Calculated properties

IrNiV6 (space group Pm-3), Fe_{Ir} defect, 1 of 4 replaced; PBEsol; density of states within about 0.4 eV of the Fermi level 1.000 states/eV per atom
AgAl5Cu2 (space group Cm); SCAN+rVV10; density of states within about 0.4 eV of the Fermi level 0.279 states/eV per atom